Hf2Zr3N4 (P-3m1), -1.5% biaxial strain in the (0001) plane / r²SCAN-L / volume 13.0 Å³/atom